Crystal, Space group, Case, Theory, Remark, ²⁷Al isotropic hyperfine coupling constant [MHz], ²⁷Al anisotropic hyperfine constant b (A∥ = a + 2b) [MHz]
wurtzite AlN, P63mc, "C on N's site, charge +1, spin 1, about C1 symmetry, nucleus: Al with 3 N at 1.84 to 1.87 Å and 1 C at 2.04 Å, 2.04 Å from the atom with the most spin", HSE06, the isotropic part lacks core polarization, -9.24, 6.52